Computed values

GaN, Co interstitial defect (Co(i)), charge +1, spin 1, about C3v symmetry, nucleus: Ga with 4 N at 1.86 to 2.06 Å and 1 Co at 2.26 Å, 2.26 Å from the atom with the most spin, mean of 3 alike / DD-PBE0 on HSE06 geometries (remark: the isotropic part lacks core polarization) / ⁶⁹Ga isotropic hyperfine coupling: -26.9 MHz / axial hyperfine coupling constant b of ⁶⁹Ga (with A∥ = a + 2b): 1.11 MHz